We ran r²SCAN on an O atom (bonded to 2 In and 1 Ga; to 3 In and 1 Ga without the defect; 2.97 Å from the defect) at interstitial H (charge -1; as a hydroxyl; nearest metals Ga at 2.4 Å, Zn at 2.5 Å, In at 2.5 Å, Zn at 3.0 Å and In at 3.0 Å) in amorphous InGaZnO4 of low density (4.75 g/cm³) (remark: not checked against measurements; a learned potential made the glass; it may ionize in a larger cell; metals trap two of the electrons, and in HSE06 such forms are almost never as stable as charge +1; without the cell's charged background, about 0.2 eV higher per unit of positive charge; with the core hole its sign may differ) and found that its initial-state O 1s core-level shift (CLS) from the mean O binding energy in the defect-free film is 0.13 eV and its change in the atom's initial-state O 1s binding energy on introducing the defect is -0.27 eV.
We ran r²SCAN on an O atom (bonded to 4 Ga; 3.70 Å from the defect) at interstitial H (charge +1; as a hydroxyl; nearest metals Ga at 2.4 Å, Ga at 2.6 Å, Ga at 2.6 Å, Ga at 3.1 Å and Ga at 3.4 Å) in amorphous Ga₂O₃ (remark: not checked against measurements; a learned potential made the glass; includes a lasting rearrangement of the glass; without the cell's charged background, about 0.2 eV higher per unit of positive charge; with the core hole its sign may differ) and found that its initial-state O 1s core-level shift (CLS) from the mean O binding energy in the defect-free film is 0.15 eV and its change in the atom's initial-state O 1s binding energy on introducing the defect is 0.02 eV.